Crystal	Space group	System	Theory	Remark	Nominal tensile strain at the stress maximum [%]
NiSi	Pnma	MnP-type phase, cell edges b < a < c, stretched along [001] with zero transverse and shear stresses	r2SCAN	not checked against measurements; the functionals may not fail in the same way; not well converged with the k-mesh, so an early peak may not be real	14
BN	F$\bar{4}$3m	under [110] uniaxial tensile stress	PBEsol	not checked against measurements; in r2SCAN an instability sets in before the peak	22.5
NiAl	Pm$\bar{3}$m	under [211] uniaxial tensile stress	r2SCAN	not checked against measurements	21.9
Ti	P6$_{3}$/mmc	under [0001] uniaxial tensile stress	RPBE	not checked against measurements; in r2SCAN the structure is unstable, or nearly so, even before it's strained; another distortion may set in much earlier; sensitive to the electronic smearing; earlier instabilities weren't tested	42.5
Ge	Fd-3m	in tension along [110], other stresses relaxed	PBEsol	not checked against measurements	17.5
RuSi	Pm-3m	in tension along [100], other stresses relaxed	RPBE	not checked against measurements; in r2SCAN an instability sets in before the peak	10
ZnO	P6$_{3}$mc	wurtzite phase, under uniaxial tensile stress in the [10$\bar{1}$0] direction	PBEsol	not checked against measurements	15
Al	Fm$\bar{3}$m	under [111] uniaxial tensile stress	RPBE	not checked against measurements; in r2SCAN an instability sets in before the peak	30
Al2O3	R-3c	corundum-type structure, in tension along [0001], other stresses relaxed	PBEsol	not checked against measurements; in r2SCAN an instability sets in before the peak	20
CoSi$_{2}$	Fm$\bar{3}$m	cubic fluorite phase, [221] tensile loading, zero lateral and shear stresses	RPBE	not checked against measurements; the structure may change to another form before the highest stress; the functionals may not fail in the same way	27.5
HfO$_{2}$	P2$_{1}$/c	monoclinic baddeleyite phase, a < b < c, β = 100°, [010] tension, all other stress components relaxed	r2SCAN	not checked against measurements	10.9